First-principles data

| Crystal | Space group | System | Method | Remark | Result |
|---|---|---|---|---|---|
| Aurivillius-phase SrBi₂Ta₂O₉ | Cmc2₁, orthorhombic | Ag dopant on a Bi site (Ag(Bi)) | r2SCAN with HSE06 band edges | a further charge may be stable | highest stable charge 3 e; lowest stable charge -2 e |
| gas-phase dissociation SbMe2(NEt2) → SbMe(NEt2) + CH3 | - | - | CCSD(T)//ωB97X-D3(BJ) | not checked against measurements | bond dissociation energy at 0 K 2.42 eV |